A molybdenum–fluorine defect pair (Mo(In)–F(i)) in bixbyite In2O3 (Ia-3, no. 206) (charge +1, spin 1/2, on the In site with 6 O at a mean 2.19 Å, about C1 symmetry, nucleus: In with 6 O at 2.17 to 2.31 Å, 3.75 Å from the atom with the most spin) was studied in r2SCAN on HSE06 geometries (remark: the isotropic part lacks core polarization), where its Fermi contact hyperfine parameter a of ¹¹⁵In equals 79.0 MHz and its ¹¹⁵In dipolar hyperfine coupling T (A∥ = A_iso + 2T) equals 3.20 MHz.